OH-terminated amorphous HfO2 (6.7 OH nm⁻²), reaction O-H* + Ru(tmm)(CO)3 → O-Ru(CO)3(tmm·H)* (Ru(tmm)(CO)3 = tricarbonyl(trimethylenemethane)ruthenium) at a full inhibitor layer of bis(dimethylamino)dimethylsilane (bound by SiMe2(NMe2)2 + H* → SiC4H12N* + C2H7N; 1.7 per nm²), less one molecule per cell,, 1.19 nm² supercell, gas pressure 10 Pa | transition-state theory on ωB97M-V//r²SCAN+rVV10 (remark: not checked against measurements; one patch of a glass that a learned potential made; the product can fall back, so it assumes a further step that takes 1 s; with estimated vibrations) | log10(r_net / s⁻¹) per site at 150 °C, competing reactions neglected -9.8 | log10(r_net / s⁻¹) per site at 250 °C, competing reactions neglected -10.0 | log10(r_net / s⁻¹) per site at 350 °C, competing reactions neglected -10.7
OH-terminated amorphous SiO2 (4.1 OH nm⁻²), reaction O-[C3H9Si]* + AlEt3 → O-AlEt2* + [C3H9Si]Et (AlEt3 = triethylaluminium) at a full inhibitor layer of (dimethylamino)trimethylsilane (bound by SiMe3(NMe2) + H* → SiC3H9* + C2H7N; 2.8 per nm²), 1.45 nm² supercell, gas pressure 10 Pa | transition-state theory on rev-vdW-DF2//r²SCAN+rVV10 (remark: not checked against measurements; one patch of a glass that a learned potential made; the slab has a lower form; with estimated vibrations) | log10(r_net / s⁻¹) per site at 150 °C, competing reactions neglected -20.1 | log10(r_net / s⁻¹) per site at 250 °C, competing reactions neglected -17.0 | log10(r_net / s⁻¹) per site at 350 °C, competing reactions neglected -14.8
amorphous Al2O3 with 7.2 OH per nm², reaction [CHO2]* + Mo(CO)6 → [CHO2]Mo(CO)5* + CO at a full inhibitor layer of HCOOH (bound by HCOOH + OH* → CHO2* + H2O; 4.5 per nm²), 1.11 nm² cell, gas at 10 Pa | transition-state theory on ωB97M-V//r²SCAN+rVV10 (remark: not checked against measurements; one patch of a glass that a learned potential made; the slab has a lower form; with estimated vibrations) | log10(r_net / s⁻¹) per site at 150 °C, competing reactions neglected -9.2 | log10(r_net / s⁻¹) per site at 250 °C, competing reactions neglected -7.4 | log10(r_net / s⁻¹) per site at 350 °C, competing reactions neglected -6.2
OH-terminated amorphous TiO2 (4.1 OH nm⁻²), reaction [C4H9S]* + Ru(tmm)(CO)3 → [C4H9S]Ru(tmm)(CO)2* + CO (Ru(tmm)(CO)3 = tricarbonyl(trimethylenemethane)ruthenium) at a full inhibitor layer of butanethiol (bound by BuSH + OH* → C4H9S* + H2O; 2.7 per nm²), 1.46 nm² supercell, gas pressure 10 Pa | transition-state theory on HSE06-D3(BJ)//r²SCAN+rVV10 (remark: not checked against measurements; from a constrained structure, not a true saddle; one patch of a glass that a learned potential made; with estimated vibrations) | log10(r_net / s⁻¹) per site at 150 °C, competing reactions neglected -9.8 | log10(r_net / s⁻¹) per site at 250 °C, competing reactions neglected -8.1 | log10(r_net / s⁻¹) per site at 350 °C, competing reactions neglected -6.9
bare Ru(0001), reaction [C2H3O2]* + Ta(NMe2)5 → NMe2* + [C2H3O2]Ta(NMe2)4* (Ta(NMe2)5 = pentakis(dimethylamido)tantalum) at a full inhibitor layer of acetic acid (bound by AcOH → C2H3O2* + ½ H2; 7.6 per nm²), 1.57 nm² cell, gas at 10 Pa | transition-state theory on rev-vdW-DF2//r²SCAN+rVV10 (remark: not checked against measurements; a surface atom is drawn up, over an unknown barrier; from a constrained structure, not a true saddle; the final products' energy is unknown; with estimated vibrations) | log10(r_net / s⁻¹) per site at 150 °C, competing reactions neglected -86.8 | log10(r_net / s⁻¹) per site at 250 °C, competing reactions neglected -71.5 | log10(r_net / s⁻¹) per site at 350 °C, competing reactions neglected -61.0
TiN (100), bare, reaction HfCl4 → HfCl3* + Cl* at a full inhibitor layer of bis(dimethylamino)dimethylsilane (bound by SiMe2(NMe2)2 → SiC4H12N* + C2H6N*; 1.1 per nm²), 1.78 nm² supercell, gas pressure 10 Pa | transition-state theory on rev-vdW-DF2//r²SCAN+rVV10 (remark: not checked against measurements; includes a rearrangement of the surface; its electronic state is in doubt; other bonds change too; the product can fall back, so it assumes a further step that takes 1 s; with estimated vibrations) | log10(r_net / s⁻¹) per site at 150 °C, competing reactions neglected -4.1 | log10(r_net / s⁻¹) per site at 250 °C, competing reactions neglected -3.1 | log10(r_net / s⁻¹) per site at 350 °C, competing reactions neglected -2.4
wurtzite CoO(0001) with 5.7 bridging OH per nm² (a model of cobalt's native oxide), reaction Hacac → acac* + H* (by O-H scission; Hacac = acetylacetone (enol)), 1.40 nm² cell, gas at 10 Pa | transition-state theory on optB88-vdW//r²SCAN+rVV10 (remark: r2SCAN+rVV10 missed its lab check on sticking probabilities; a higher saddle may lie on the way; the product can fall back, so it assumes a further step that takes 1 s; the saddle may be that of another motion; this method nearly closes the oxide's gap) | log10(r_net / s⁻¹) per site at 150 °C, competing reactions neglected 4.4 | log10(r_net / s⁻¹) per site at 250 °C, competing reactions neglected 2.4 | log10(r_net / s⁻¹) per site at 350 °C, competing reactions neglected -0.2 | log10(r_net / s⁻¹) per site at 450 °C, competing reactions neglected -2.0
m-ZrO2(-111) hydroxylated with 4.5 bridging OH nm⁻², reaction O-H* + Ru(EtCp)2 → O-Ru(EtCp)* + EtCpH (Ru(EtCp)2 = bis(ethylcyclopentadienyl)ruthenium) at a full inhibitor layer of butanethiol (bound by BuSH + OH* → C4H9S* + H2O; 3.0 per nm²), less one molecule per cell,, 1.33 nm² supercell, gas pressure 10 Pa | transition-state theory on HSE06-D3(BJ)//r²SCAN+rVV10 (remark: not checked against measurements; from a constrained structure, not a true saddle; other bonds change too; with estimated vibrations) | log10(r_net / s⁻¹) per site at 150 °C, competing reactions neglected -21.0 | log10(r_net / s⁻¹) per site at 250 °C, competing reactions neglected -17.0 | log10(r_net / s⁻¹) per site at 350 °C, competing reactions neglected -14.6